Simulation summary

A hafnium–strontium defect pair (Hf_La–Sr_La) in hexagonal La2O3 (charge state 0, at the O site coordinated by 4 La at 2.37–2.45 Å) was studied in DFT-r2SCAN (remark: such values missed their lab check), where its O 1s initial-state CLS (binding-energy scale, perfect-crystal reference) of one atom at a distance of 3.5 Å from the defect centre equals 0.29 eV, its initial-state O 1s BE shift vs. pristine bulk (one atom at 3.9 Å from the defect center, lower-valued of 2 distinct environments there) equals -0.16 eV, its O 1s BE(defective) − BE(pristine), initial state only, single atom, higher-valued of 2 kinds of site at 3.9 Å from the defect centre equals 0.25 eV and its O 1s initial-state CLS (binding-energy scale, perfect-crystal reference) of one atom at a distance of 5.2 Å from the defect centre equals -0.21 eV.
A scandium–zirconium defect pair (Sc_Hf–Zr_Hf) in m-HfO2 (in the q = -1 charge state) was studied in DFT-r2SCAN (remark: such values missed their lab check), where its O 1s BE(defective) − BE(pristine), initial state only, single atom, higher-valued of 2 kinds of site at 3.0 Å from the defect centre equals -0.18 eV, its O 1s initial-state CLS (binding-energy scale, perfect-crystal reference) of one atom at a distance of 3.3 Å from the defect centre equals -0.45 eV, its O 1s initial-state CLS (binding-energy scale, perfect-crystal reference) of one atom at a distance of 3.7 Å from the defect centre equals -0.43 eV, its O 1s initial-state CLS (binding-energy scale, perfect-crystal reference) of one atom at a distance of 3.8 Å from the defect centre equals -0.16 eV, its initial-state O 1s BE shift vs. pristine bulk (one atom at 4.1 Å from the defect center, lower-valued of 2 distinct environments there) equals -0.34 eV and its O 1s BE(defective) − BE(pristine), initial state only, single atom, higher-valued of 2 kinds of site at 4.1 Å from the defect centre equals -0.17 eV.
A germanium–zirconium defect pair (Ge_Y–Zr_Y) in C-type Y2O3 (net charge 0, on 6-fold Y (Y–O distance 2.28 Å) and 6-fold Y (Y–O distances 2.25 to 2.33 Å) sites) was studied in DFT-r2SCAN (remark: such values missed their lab check), where its O 1s initial-state CLS (binding-energy scale, perfect-crystal reference) of one atom at a distance of 3.4 Å from the defect centre equals 0.12 eV, its O 1s initial-state CLS (binding-energy scale, perfect-crystal reference) of one atom at a distance of 3.6 Å from the defect centre equals 0.48 eV, its O 1s initial-state CLS (binding-energy scale, perfect-crystal reference) of one atom at a distance of 3.7 Å from the defect centre equals 0.43 eV and its O 1s initial-state CLS (binding-energy scale, perfect-crystal reference) of one atom at a distance of 3.9 Å from the defect centre equals 0.21 eV.
Within DFT-r2SCAN, an aluminum–fluorine defect pair (Al_Zr–F_O) in HfZrO4 (space group No. 7) (polar orthorhombic phase, alternating Hf/Zr (001) layers, charge state -2, O site coordinated by 2 Zr (2.04–2.16 Å) and 1 Hf (2.13 Å)) (remark: such values missed their lab check) is found to have an O 1s initial-state CLS (binding-energy scale, perfect-crystal reference) of one atom at a distance of 2.1 Å from the defect centre of -0.43 eV, an O 1s binding-energy shift from the defect-free crystal in the initial-state approximation (average of 2 atoms 2.3 Å from the defect center) of -0.50 eV, an O 1s initial-state CLS (binding-energy scale, perfect-crystal reference) of one atom at a distance of 2.4 Å from the defect centre of -0.55 eV, an O 1s initial-state CLS (binding-energy scale, perfect-crystal reference) of one atom at a distance of 2.6 Å from the defect centre of -0.88 eV, an O 1s initial-state CLS (binding-energy scale, perfect-crystal reference) of one atom at a distance of 2.9 Å from the defect centre of -0.27 eV and an O 1s initial-state CLS (binding-energy scale, perfect-crystal reference) of one atom at a distance of 3.1 Å from the defect centre of -0.20 eV.
Within DFT-r2SCAN, a chlorine–vacancy defect pair (Cl_O–V_O) in monoclinic ZrO2 (space group No. 14) (charge state -1, at the O site coordinated by 3 Zr at 2.05–2.16 Å) (remark: such values missed their lab check) is found to have an initial-state O 1s BE shift vs. pristine bulk (one atom at 3.4 Å from the defect center, lower-valued of 2 distinct environments there) of -0.23 eV, an O 1s BE(defective) − BE(pristine), initial state only, single atom, higher-valued of 2 kinds of site at 3.4 Å from the defect centre of 0.01 eV, an O 1s initial-state CLS (binding-energy scale, perfect-crystal reference) of one atom at a distance of 3.6 Å from the defect centre of 0.07 eV, an O 1s initial-state CLS (binding-energy scale, perfect-crystal reference) of one atom at a distance of 3.8 Å from the defect centre of -0.07 eV and an O 1s initial-state CLS (binding-energy scale, perfect-crystal reference) of one atom at a distance of 5.6 Å from the defect centre of -0.28 eV.
A calcium–zirconium defect pair (Ca_Ga–Zr_Ga) in beta-Ga2O3 (space group No. 12) (charge state 0, at the Ga site coordinated by 6 O at 1.94–2.07 Å) was studied in DFT-r2SCAN (remark: such values missed their lab check), where its O 1s initial-state CLS (binding-energy scale, perfect-crystal reference) of one atom at a distance of 3.4 Å from the defect centre equals 0.29 eV, its O 1s initial-state CLS (binding-energy scale, perfect-crystal reference) of one atom at a distance of 3.5 Å from the defect centre equals 0.06 eV, its initial-state O 1s core-level binding energy shift relative to pristine bulk for an atom 3.6 Å from the defect center (3rd highest value among 3 inequivalent site types at that distance) equals -0.81 eV, its initial-state O 1s core-level binding energy shift relative to the pristine crystal for an atom 3.6 Å from the defect center (2nd highest value among 3 inequivalent site types at that distance) equals -0.53 eV and its O 1s binding energy shift from the defect-free crystal in the initial-state approximation, for one atom 3.6 Å from the defect centre (highest value of 3 site types at this distance) equals 0.26 eV.
Within DFT-r2SCAN, a magnesium–silicon defect pair (Mg_Al–Si_Al) in rhombohedral perovskite LaAlO3 (in the q = 0 charge state) (remark: such values missed their lab check) is found to have an O 1s initial-state CLS (binding-energy scale, perfect-crystal reference) of one atom at a distance of 3.7 Å from the defect centre of 0.43 eV and an O 1s initial-state CLS (binding-energy scale, perfect-crystal reference) of one atom at a distance of 3.9 Å from the defect centre of -0.38 eV.